Simulation summary

* Mn substituting for Co at the coincidence interface of Si-terminated CoSi2(111) with N-terminated wurtzite AlN(000-1), preferred site, area per solute 1.10 nm², surface cell ratio 9:13, relative rotation 13.9°, residual AlN strain 0.7% / 0.7%: r2SCAN meta-GGA (remark: an idealized interface, with no sites tried inside the AlN) shortest Mn-N distance from the solute 2.04 Å, shortest Mn-Si distance from the solute 2.42 Å, Bader charge of the Mn solute 0.58 e, Hirshfeld magnetic moment of the Mn solute 2.88 μB, Voronoi volume of the Mn solute 13.5 Å³